cubic PtCu (P2_13, No. 198); DFT (r2SCAN); N(E) within ~0.2 eV of E_F: 0.695 states/eV per atom; Voigt–Reuss–Hill shear modulus: 7.98 GPa; E_VRH: 23.62 GPa; elastic modulus C11: 212.5 GPa; elastic modulus C12: 200.9 GPa; elastic modulus C44: 9.88 GPa
rhombohedral Ga4Al3P4As3 (R3m, No. 160); DFT (PBEsol); formation enthalpy: -0.41 eV per atom
monoclinic Ag2Ga3Sn (C2/m, No. 12); DFT (PBEsol); cell volume per atom: 18.6 Å^3/atom
trigonal Rb3ClBr2 (P-3m1, No. 164); DFT (r2SCAN); bulk modulus: 15 GPa
Ta6ON5 (I4/mmm); DFT (PBEsol); cell volume per atom: 12.4 Å^3/atom
hexagonal ZnS (P6_3mc, No. 186), uniaxial ε_[1-100] = +2.25%, ε_⊥ = 0; SOGGA11; computed smallest direct gap: 2.022 eV; vs measured: unstrained ZnS (zincblende, F-43m): band gap 3.7 eV (300 K)
trigonal HfPt2S6 (P-31m, No. 162); GW (G₀W₀@r²SCAN); computed smallest direct gap: 2.162 eV
hexagonal RbSrSb (P6_3/mmc, No. 194); DFT (PBEsol) (remark: doubtful); static relative permittivity: 18.6